Compound	System	Functional	Remark	Result
the gas-phase reaction CH3NC(CH3)NCH2 → CH3NCCH2 + CH2NH	-	rev-vdW-DF2//PBE0-D3(BJ)	the same calculation in ωB97M-V missed its lab check on main-group barriers	activation enthalpy at 298 K (one step) 260.9 kJ/mol
the gas-phase reaction TiCp(OMe)3 + NH3 → TiCp(NH2)(OMe)2 + MeOH	-	CCSD(T)//PBE0-D3(BJ)	not checked against measurements; the barrier from the reactants' complex may be much higher	activation enthalpy at 298 K (one step, from separated reactants) 62.8 kJ/mol
gas-phase reaction Ru(cyclo[CHCHCHCHN])(EtCp) + Si(OH)(NH2)3 → Ru(OSi(NH2)3)(EtCp) + cyclo[CHCHCHCHNH]	second reactant: a molecular model of a silanol on nitride; surface modeled: silicon nitride	ωB97M-V//ωB97X-D3(BJ)	not checked against measurements; the saddle lies below the separated products; another of the model's groups binds in the highest saddle, which may lie too low; part of the path wasn't followed, so the barrier may be higher	activation enthalpy at 298 K (from separated reactants, singlet path) 72.2 kJ/mol
the gas-phase reaction Si(CH3)3(N(CH3)2) + Si(CH3)(OSiH3)3 → Si(CH3)4 + Si(OSiH3)3(N(CH3)2)	second reactant: a molecular model of a methyl; surface modeled: a low-k organosilicate	PBE0-D3(BJ)//ωB97X-D3(BJ)	not checked against measurements	activation enthalpy at 298 K (from separated reactants, singlet path) 219.2 kJ/mol
gas-phase reaction SiBr4 + H2S → SiBr3(SH) + HBr	-	ωB97M(2)//PBE0-D3(BJ)	not checked against measurements; the barrier from the reactants' complex may be much higher	activation enthalpy at 298 K (one step, from separated reactants) 153.2 kJ/mol
the gas-phase reaction Al(N(CH3)2)(C2H5)2 → AlH(N(CH3)2)(C2H5) + C2H4	-	ωB97M-V//PBE0-D3(BJ)	this method missed its lab check on main-group barriers	activation enthalpy at 298 K (one step) 160.0 kJ/mol
the gas-phase reaction Ge2H6 + H2O → GeH2(GeH3)(OH) + H2	-	CCSD(T)//PBE0-D3(BJ)	not checked against measurements; the barrier from the reactants' complex may be much higher	activation enthalpy at 298 K (one step, from separated reactants) 210.7 kJ/mol
O-transfer channel of the gas-phase MoOCl4 + CO reaction leading to MoCl4 + CO2	-	r2SCAN-D4//ωB97X-D3(BJ)	the same calculation in ωB97M-V missed its lab check on activation energies; a far lower saddle may exist	activation enthalpy at 298 K (from separated reactants, triplet path) 206.8 kJ/mol
gas-phase reaction GeH3(hmds) → GeH2 + SiMe3(NHSiMe3)	hmds: bis(trimethylsilyl)amido	PBE0-D3(BJ)	not checked against measurements	activation enthalpy at 298 K (one step) 216.2 kJ/mol; activation entropy at 298 K and 1 bar (one step) -1 J/(mol K)
gas-phase reaction BiH2(iPr) → BiH3 + propene	-	ωB97M-V	not checked against measurements	activation enthalpy at 298 K (one step) 224.9 kJ/mol; Gibbs energy of activation at 298 K and 1 bar (one step) 223 kJ/mol; Gibbs energy of activation at 500 K and 1 bar (one step) 222 kJ/mol; Gibbs energy of activation at 700 K and 1 bar (one step) 221 kJ/mol; activation entropy at 298 K and 1 bar (one step) 6 J/(mol K)
gas-phase reaction ZrCl3(OMe) → ZrHCl3 + HCHO	-	PBE0-D3(BJ)	not checked against measurements; the saddle lies below the separated products	activation enthalpy at 298 K (one step) 259.3 kJ/mol; activation entropy at 298 K and 1 bar (one step) 6 J/(mol K)
gas-phase reaction Zr(NHEt)(NMe2)3 → ZrH(NMe2)3 + HN=CHMe	-	CCSD(T)//PBE0-D3(BJ)	not checked against measurements; the saddle lies below the separated products	activation enthalpy at 298 K (one step) 158.9 kJ/mol